Q: What does r2SCAN+D3(BJ) give for the (11-20) face of Hg5Se2Te3 (R3m) (4.6 Å film) (remark: doubtful: it includes the strain energy of another functional's geometry)?
A: The surface energy γ is 0.2 J m⁻².

Task: estimate the DFT (PBE) result for TaNb3Bi4 (C2).
Answer: ΔHf 0.3 eV per atom